DFT results

Compound, System, Theory, Remark, Reaction energy of the ligand's uptake [eV]
MgF2(110), "reaction MgBr* + F* + SiBr4(g) → MgBr2* + SiFBr3(g) at a top Mg atom (originally bonded to 5 F), 1.58 nm² cell", RPBE//r2SCAN+rVV10, not checked against measurements; a state may be metastable, 0.17
"fluorinated beta-Ga2O3(010), 11.6 F/nm²", "reaction Ga(CH3)2* + F* + CH4(g) → Ga(CH3)3* + HF(g) at a top Ga atom (originally bonded to 3 F and 2 O), lateral cell area of 1.37 nm²", rev-vdW-DF2//r2SCAN+rVV10, "not checked against measurements; a state may be metastable; the surface is metastable, as it has a lower form", 1.85
CuI(110), "reaction Cu* + TMEDA(g) → Cu(TMEDA)* (TMEDA = tetramethylethylenediamine) at a top Cu atom (originally bonded to 3 I), 1.52 nm² cell", ωB97M-V//r2SCAN+rVV10, not checked against measurements; includes a rearrangement of the surface, -1.16
fluorinated m-HfO2(-111) with 18.3 F/nm², "reaction Hf* + F* + CH4(g) → Hf(CH3)* + HF(g) at a top Hf atom (originally bonded to already come out onto the surface, 6.3 Å from its site, and has 6 F), reconstructed surface, 1.31 nm² cell", r2SCAN+rVV10, "not checked against measurements; the surface has many rebuilt forms, and lower ones may exist; the surface is metastable, as it has a lower form", 2.41
α-Al2O3(0001) slab with a fluorinated surface holding 15.3 F per nm², "reaction Al(hfac)2* + F* + Hhfac(g) → Al(hfac)3* + HF(g) at a top Al atom (originally bonded to 3 O and 3 F), lateral cell area of 1.37 nm²", r2SCAN+rVV10, not checked against measurements, 0.17
ScF3(100) at its fivefold site, "reaction Sc(acac)2* + F* + Hacac(g) → Sc(acac)3* + HF(g) at a top Sc atom (originally bonded to 5 F), 1.62 nm² cell", RPBE//r2SCAN+rVV10, not checked against measurements; a state may be metastable; crowded by its periodic images; includes a rearrangement of the surface, 3.01
amorphous AlF3 (a-AlF3), "reaction Al(Me2amd)2* + F* + H(Me2amd)(g) → Al(Me2amd)3* + HF(g) (Me2amd = N,N'-dimethylacetamidinate) at a top Al atom (originally bonded to 5 F), lateral cell area of 1.39 nm²", rev-vdW-DF2//r2SCAN+rVV10, not checked against measurements; a state may be metastable; one site of one small amorphous model, 1.30
HfF4(100) with one added HfF4 unit, "reaction Hf* + F* + SiH4(g) → HfH* + SiH3F(g) at the added Hf atom (originally bonded to 6 F), 1.52 nm² cell", ωB97M-V//r2SCAN+rVV10, not checked against measurements, 0.85
fluorinated (10-10) facet of wurtzite-phase ZnO carrying 11.9 F per square nanometre, "reaction Zn* + F* + iPrOH(g) → Zn(OiPr)* + HF(g) at a top Zn atom (originally bonded to 4 F and 1 O), lateral cell area of 1.34 nm²", RPBE//r2SCAN+rVV10, "not checked against measurements; the surface is metastable, as it has a lower form", 0.33
HfF4(100), "reaction HfH3* + F* + H2(g) → HfH4* + HF(g) at a top Hf atom (originally bonded to 6 F), 1.52 nm² cell", RPBE//r2SCAN+rVV10, not checked against measurements, 1.88
(110) surface of ZnF2, "reaction Zn* + F* + HI(g) → ZnI* + HF(g) at a top Zn atom (originally bonded to 5 F), lateral cell area of 1.65 nm²", ωB97M-V//r2SCAN+rVV10, not checked against measurements, -0.49
amorphous AlOF (a-AlOF), "reaction AlCl* + F* + SiCl4(g) → AlCl2* + SiFCl3(g) at a top Al atom (originally bonded to 4 F and 2 O), reconstructed surface, 1.39 nm² cell", HSE06-D3(BJ)//r2SCAN+rVV10, not checked against measurements; a state may be metastable; one site of one small amorphous model, -0.15
fluorinated m-ZrO2(-111) with 18.0 F/nm², "reaction ZrH2* + F* + H2(g) → ZrH3* + HF(g) at a top Zr atom (originally bonded to already come out onto the surface, 6.4 Å from its site, and has 6 F), reconstructed surface, 1.33 nm² cell", ωB97M-V//r2SCAN+rVV10, "not checked against measurements; includes a rearrangement of the surface; the surface has many rebuilt forms, and lower ones may exist; the surface is metastable, as it has a lower form", 1.72
amorphous ZrF4, "reaction Zr* + F* + Hhfac(g) → Zr(hfac)* + HF(g) at a top Zr atom (originally bonded to 6 F), 1.39 nm² cell", HSE06-D3(BJ)//r2SCAN+rVV10, not checked against measurements; one site of one small amorphous model, -0.26
adatom-bearing Co(0001), "reaction Co(CO)* + CO(g) → Co(CO)2* at the added Co atom (originally bonded to 3 Co), lateral cell area of 1.31 nm²", rev-vdW-DF2//r2SCAN+rVV10, not checked against measurements; a state may be metastable, -2.38
YF3(010), "reaction Y* + NH3(g) → Y(NH3)* at a top Y atom (originally bonded to 8 F), 1.66 nm² cell", ωB97M-V//r2SCAN+rVV10, not checked against measurements, -1.11
"AlN(0001), with three F for every four top Al atoms", "reaction AlCl2* + F* + SiCl4(g) → AlCl3* + SiFCl3(g) at a top Al atom (originally bonded to 3 N and 3 F), 1.33 nm² cell", RPBE//r2SCAN+rVV10, not checked against measurements; the polar slab has an unscreened field, -0.29
uncovered (110) surface of TiO2 in the rutile structure, "reaction Ti* + Hhfac(g) → Ti(hfac)* + H* (on O) at a top Ti atom (originally bonded to 5 O), lateral cell area of 1.15 nm²", ωB97M-V//r2SCAN+rVV10, not checked against measurements; sensitive to the slab's thickness, -2.34
(0001) surface of LaF3, "reaction LaBr2* + F* + HBr(g) → LaBr3* + HF(g) at a top La atom (originally bonded to 9 F), lateral cell area of 1.33 nm²", r2SCAN+rVV10, not checked against measurements, -0.18
amorphous HfOF2 (a-HfOF2), "reaction HfBr2* + F* + SiBr4(g) → HfBr3* + SiFBr3(g) at a top Hf atom (originally bonded to 6 F), lateral cell area of 1.39 nm²", r2SCAN+rVV10, not checked against measurements; a state may be metastable; one site of one small amorphous model, -0.16
amorphous GaF3, "reaction Ga(hfac)2* + F* + Hhfac(g) → Ga(hfac)3* + HF(g) at a top Ga atom (originally bonded to 5 F), 1.39 nm² cell", RPBE//r2SCAN+rVV10, not checked against measurements; a state may be metastable; crowded by its periodic images; one site of one small amorphous model, 2.85
(110) surface of NiF2, "reaction Ni* + F* + Hacac(g) → Ni(acac)* + HF(g) at a top Ni atom (originally bonded to 5 F), lateral cell area of 1.20 nm²", rev-vdW-DF2//r2SCAN+rVV10, not checked against measurements, -0.61
surface-fluorinated bixbyite In2O3(111) (F coverage: 3.4 atoms/nm²), "reaction In(NMe2)2* + F* + Ga(NMe2)3(g) → In(NMe2)3* + GaF(NMe2)2(g) at a top In atom (originally bonded to 3 O and 3 F), lateral cell area of 1.78 nm²", RPBE//r2SCAN+rVV10, not checked against measurements; a state may be metastable, 1.20
(01-12) surface of InF3, "reaction InH2* + F* + H2(g) → InH3* + HF(g) at a top In atom (originally bonded to 6 F), lateral cell area of 1.17 nm²", ωB97M-V//r2SCAN+rVV10, not checked against measurements; a state may be metastable, 1.11